First-principles data

* LuRhH₆ (No. 166): TASK electron effective mass 0.48 electron masses
* InB3N4 (P-43m): GFN1-xTB (tight binding) electron effective mass 0.65 electron masses
* Rb4HCl2Br (P2/m): r²SCAN+D4 (remark: doubtful) electron effective mass 1.02 electron masses
* RaSnCl₆ (No. 148): MVS electron effective mass 0.79 electron masses
* Ga3AlSb2P2 (Cmm2): PBEsol (remark: doubtful: the gap is so narrow that the bands may be inverted) electron effective mass 0.06 electron masses
* Sr₂BiNbO₆ (No. 12): r²SCAN+rVV10 electron effective mass 0.50 electron masses
* Nb₄Rh₄Ga₂BiSb (No. 82): PBEsol (remark: doubtful) electron effective mass 0.20 electron masses
* B₃N₂P (No. 155): TASK electron effective mass 1.01 electron masses
* PtPN (No. 198): rSCAN electron effective mass 0.50 electron masses
* Ga₃PAsSb (No. 20): r²SCAN electron effective mass 0.07 electron masses
* Ba₂AgAuO₄ (No. 12): r²SCAN-L electron effective mass 0.70 electron masses
* BeAg₂GeO₄ (No. 82): r²SCAN+D3(BJ)-ATM electron effective mass 0.33 electron masses
* SrGe₂Br₆ (No. 12): EV93 (remark: doubtful) electron effective mass 0.69 electron masses
* H₂Sb₂ZrO₆ (No. 164): LDA (remark: doubtful: it relaxed to a cell whose proportions differ from the given one's by over 8%) electron effective mass 0.61 electron masses
* KBrF2 (P63/mmc): BLYP electron effective mass 1.19 electron masses
* MgIn₂GeN₄ (No. 82): AM05 electron effective mass 0.11 electron masses